DFT results

With r2SCAN meta-GGA, we obtain for TbY3S6 (P21/m) (remark: 4f levels left out) a calculated bandgap energy of 1.46 eV. With r2SCAN meta-GGA, we obtain for Ca3Mg2Ni7 (R-3m, rhombohedral) a L* of 80, a CIE 1976 a* coordinate of -1, a CIELAB b* of 10 and a CIE 1976 a,b chroma of 10.